{"formula": "VNbO4", "sg": "I41/a", "case": "(001) surface, 12.6 Å film", "xc": "WC", "largest atomic spin magnetic moment [μB]": 1.801}
{"formula": "WMnBaO₆", "sg": "P312", "xc": "PBEsol+SOC", "largest atomic spin magnetic moment [μB]": 2.702, "largest orbital moment magnitude on any atom [μB]": 0.024}